First-principles data

ordered Cs2Sb1.5As1.5 in Cm by DFT (PBE) -> avg. NN distance (As) 2.408 angstrom